Computed values

crystal  symmetry  case  functional  result
tetragonal RhCu2Ga  P4/mmm  -  SCAN  DOS within ~0.2 eV of EF 0.214 states/eV per atom; avg. Fermi velocity vF 7.023 10⁵ m/s
cubic CoPtSi  F-43m  at the lattice parameters of IrPtSi  HSE06  DOS within ~0.2 eV of EF 0.319 states/eV per atom; maximum local spin moment 0.000 μB
La2PdIrMg4  Amm2  on the lattice of La2PdIrIn4  HSE12+SOC  DOS within ~0.2 eV of EF 0.513 states/eV per atom
orthorhombic CoCuPd8  Cmmm  -  HSEsol  DOS within ~0.2 eV of EF 0.514 states/eV per atom; spin polarization near the Fermi level -62.05 %; maximum local spin moment 2.519 μB
NbIr  P2/m  -  LDA (VWN)  DOS within ~0.2 eV of EF 0.991 states/eV per atom
tetragonal Hf2AgCu  P4mm  -  r²SCAN  DOS within ~0.2 eV of EF 0.529 states/eV per atom; avg. Fermi velocity vF 4.708 10⁵ m/s
RuIrAu2  I-4m2  -  HSE06  DOS within ~0.2 eV of EF 0.778 states/eV per atom; avg. Fermi velocity vF 3.609 10⁵ m/s; Hill-averaged shear modulus GH 63.70 GPa; E_VRH 176.1 GPa; single-crystal elastic constant C11 317.8 GPa; single-crystal elastic constant C12 218.9 GPa
tetragonal WPd3In2  P4/mmm  -  AM05  DOS within ~0.2 eV of EF 0.544 states/eV per atom